## Cu₁₀Zn (space group C2/m)
r2SCAN meta-GGA results
unscreened plasma energy of free electrons: 8.84 eV
least unscreened plasma energy over polarisations: 8.71 eV
lowest plasmon: 10.44 eV
plasmonic quality −ε1/ε2 at 633 nm: 1.8
sunlight absorbed by an opaque piece: 18 %
daylight through a 10 nm film: 43 %

## TiV₂Cu (space group P4mm)
r2SCAN meta-GGA results
unscreened plasma energy of free electrons: 2.77 eV
least unscreened plasma energy over polarisations: 2.38 eV
lowest plasmon: 15.08 eV
sunlight absorbed by an opaque piece: 41 %
daylight through a 10 nm film: 18 %
width of hyperbolic range: 0.00 eV